Calculated properties

C15 YNi2(100)/orthorhombic AlGaN2(010) [wurtzite (10-10)]
functional: r2SCAN+rVV10
minimum interfacial distance: 2.22 angstrom
interface dipole: -1.24 eV

hexagonal LaZn5(11-21)/cubic BAs(110)
functional: r2SCAN+rVV10
minimum interfacial distance: 2.12 angstrom
interface dipole: -1.43 eV